{"formula": "reaction HfCp2(NH)* + H* → HfCp(NH)* + CpH* on Hf/N-terminated HfN(100)", "xc": "r²SCAN+rVV10//rev-vdW-DF2", "remark": "the same calculation in rev-vdW-DF2 missed its lab check; an adsorbate's ring lies on the surface, and has nearly left its metal; the saddle is only one stage's, and another may be higher; the barrier may be far too high, as the path may not begin at the reactant's lowest pose; DFT didn't follow the whole path", "activation energy E_a (reference: reactants adsorbed separately) [eV]": 2.20}
{"formula": "reaction H₂* + Cl* → HCl* + H* on Co/Si-terminated CoSi(100) precovered with 8.5 Cl per nm²", "case": "cell cross-section 1.17 nm^2", "xc": "RPBE//rev-vdW-DF2", "remark": "the surface itself rearranges; the layer rearranges into a higher form than its reference, and a lower one may exist; the barrier may be too high, as the path starts above the reactants' lowest state", "activation energy E_a (reference: reactants adsorbed separately) [eV]": 0.76}
{"formula": "CH₃C(O)O* + O* → CH₂C(O)O* + OH* on Ir(100)", "xc": "optB88-vdW//rev-vdW-DF2", "remark": "the same calculation in rev-vdW-DF2 missed its lab check; the barrier may be too low, as DFT didn't follow the whole path; a lower minimum lies just before the saddle", "activation energy E_a (reference: reactants adsorbed separately) [eV]": 1.24}
{"formula": "the reaction Ru(EtCp)2* + H* → Ru(EtCp)* + EtCpH* on Ru(10-11)", "case": "EtCpH: 1-ethylcyclopentadiene", "xc": "optB88-vdW//rev-vdW-DF2", "remark": "the same calculation in rev-vdW-DF2 missed its lab check; the path may rise further; only an estimate, as no saddle converged", "activation energy E_a (reference: reactants adsorbed separately) [eV]": 1.55}
{"formula": "cyclo[C(CHC)CH(O)CHCHCH]_ad + O_ad → cyclo[C(CHC)CH(O)CHCCH]_ad + OH_ad on the (100) surface of Rh", "xc": "RPBE//rev-vdW-DF2", "activation energy E_a (reference: reactants adsorbed separately) [eV]": 1.45}
{"formula": "the reaction MoI4* + Al* → MoI3* + AlI* on Mo(110) precovered with 14.3 Al per nm²", "case": "1.12 nm² cell", "xc": "RPBE//rev-vdW-DF2", "activation energy E_a (reference: reactants adsorbed separately) [eV]": 0.54}
{"formula": "the reaction MoF6* + SiI3* → MoF5* + SiFI3* on Mo/Si-terminated tetragonal MoSi2(110)", "xc": "RPBE//rev-vdW-DF2", "remark": "the path may rise further; only an estimate, as no saddle converged", "activation energy E_a (reference: reactants adsorbed separately) [eV]": 0.85}
{"formula": "reaction Ni(CH3CH(CH2)CH3)Cl* + H* → NiCl* + CH3CH(CH3)CH3* on Al-terminated NiAl(100)", "xc": "rev-vdW-DF2", "remark": "this method missed its lab check", "activation energy E_a (reference: reactants adsorbed separately) [eV]": 0.99}